Computed values

compound & symmetry & theory & CIELAB lightness & color coordinate a* & b* coordinate in CIELAB colour space & CIELAB chroma \\
\hline
tetragonal Co$_{4}$ZnGa$_{5}$ & #123 & r²SCAN & 79 & -1 & 1 & 2 \\
monoclinic CoPdTe$_{4}$ & #12 & r²SCAN+rVV10 & 82 & 1 & 2 & 2 \\
tetragonal EuYRh$_{2}$B$_{2}$N$_{2}$ & #99 & r²SCAN & 72 & -5 & 7 & 8 \\
trigonal NiAuSn$_{2}$ & #164 & r²SCAN & 81 & 2 & -1 & 2 \\
monoclinic SrCa$_{2}$Si$_{6}$ & #12 & r²SCAN & 72 & -2 & 4 & 5 \\
FrTlH & R-3m & r²SCAN+rVV10 & 67 & 3 & -2 & 3 \\
cubic YCuZnAl & #216 & r²SCAN & 81 & -2 & 5 & 6 \\
trigonal Y$_{2}$PdGa$_{6}$ & #164 & r²SCAN & 81 & 2 & 0.00 & 2 \\
monoclinic Mg$_{2}$MnTaN$_{4}$ & #10 & r²SCAN & 61 & -1 & -6 & 6 \\
hexagonal Sc$_{3}$RhIn$_{3}$Sn$_{2}$ & #189 & r²SCAN & 76 & -4 & -2 & 5 \\
rhombohedral Sr$_{3}$ZnRhO$_{6}$ & #167 & r²SCAN & 41 & 1 & -3 & 4 \\
FeRh3Ga2 & P-3m1 & r²SCAN & 77 & -1 & -3 & 3 \\